Calculated properties

With r²SCAN, we obtain for the (001) surface of BaLa2CoS5 (I4/mcm) (ending in half a plane of S over BaCo, from the bulk band edges) an EA of 4.83 eV. Calculations on a (110)-oriented NiGaGe surface (F-43m) (outermost layer a half layer of NiGaGe, subsurface NiGaGe) with r²SCAN yield an E_vac − EF of 4.68 eV.